Calculations on Ge on Y's site next to interstitial O in cubic Y2O3 (space group Ia-3) (charge 0, spin 1/2, on the Y site with 6 O at a mean 2.28 Å, about C1 symmetry, nucleus: Y with 7 O at 2.18 to 2.61 Å, 2.18 Å from the atom with the most spin) with DFT-HSE06 (remark: this charge is never the stable one; the isotropic part lacks core polarization) yield a principal ⁸⁹Y hyperfine value (smallest in size) of 1.97 MHz, a principal ⁸⁹Y hyperfine value (middle in size) of 3.13 MHz and a principal ⁸⁹Y hyperfine value (largest in size) of 3.57 MHz.